Calculations on YbCl3 [P42/mnm] with r2SCAN+rVV10 yield an absolute local spin moment on Yb including SOC of 0.80 Bohr magnetons.

With r2SCAN, we obtain for Pt₄Fe₃Ta₂ [C2/m, No. 12] an absolute local spin moment on Ta including SOC of 0.28 Bohr magnetons, an absolute local spin moment on Pt including SOC of 0.15 Bohr magnetons and a net spin moment μ_S from a spin-orbit calculation of 8.41 μB per formula unit.

With r2SCAN, we obtain for Co₄Hf₃Mg [R3̄m, No. 166] an absolute local spin moment on Hf including SOC of 0.23 Bohr magnetons and a net spin moment μ_S from a spin-orbit calculation of 2.19 μB per formula unit.

With r2SCAN, we obtain for SnFeLa₄ [Immm, No. 71] an absolute local spin moment on Fe including SOC of 2.24 Bohr magnetons and a net spin moment μ_S from a spin-orbit calculation of 1.67 μB per formula unit.

With r2SCAN+U+rVV10, we obtain for VHfBr₆ [P3̄1m, No. 162] an absolute local spin moment on V including SOC of 2.49 Bohr magnetons.

Calculations on Am2ON [R-3m] with r2SCAN yield an absolute local spin moment on Am including SOC of 5.63 Bohr magnetons, an absolute local spin moment on N including SOC of 0.27 Bohr magnetons and a net spin moment μ_S from a spin-orbit calculation of 12.62 μB per formula unit.

With r2SCAN+rVV10, we obtain for CsAmSe2 [R-3m] an absolute local spin moment on Am including SOC of 5.80 Bohr magnetons and a net spin moment μ_S from a spin-orbit calculation of 5.85 μB per formula unit.

Calculations on K₄NpO₁₀S₂Cl [P2/c, No. 13] with r2SCAN yield an absolute local spin moment on Np including SOC of 1.47 Bohr magnetons and a net spin moment μ_S from a spin-orbit calculation of 1.90 μB per formula unit.

Calculations on RaLaCuO₅B [P4bm, No. 100] with r2SCAN yield an absolute local spin moment on Cu including SOC of 0.51 Bohr magnetons.

Calculations on Rb2TaNiSe4 [Fddd] with r2SCAN+rVV10 yield an absolute local spin moment on Ni including SOC of 0.78 Bohr magnetons.

With r2SCAN+rVV10, we obtain for NpBaRb₂S₄ [P2/m, No. 10] an absolute local spin moment on Np including SOC of 2.80 Bohr magnetons and a net spin moment μ_S from a spin-orbit calculation of 2.87 μB per formula unit.

With r2SCAN+U, we obtain for NiPt3O6 [Cmmm] an absolute local spin moment on Ni including SOC of 1.73 Bohr magnetons.